compound  space group  method  average volume per atom [Å³ per atom]
Al3Cu2Ni  P4/mmm  PET-OMAD-S (machine-learned potential)  12.5